Computed values

When ordered Nb₃Al₀.₅Ga₀.₅C [Amm2, orthorhombic] (under biaxial strain of +2% in the (010) plane) is calculated with GGA-PBEsol, the energy relative to the unstrained cell is 9.821 meV/atom and the mean in-plane stress, positive in tension is 5.067 GPa.
We ran MACE-MPA-0 (machine-learned potential) on Ti4Pt2Si3Ge [Amm2] and found that its volume is 14.9 Å³/atom.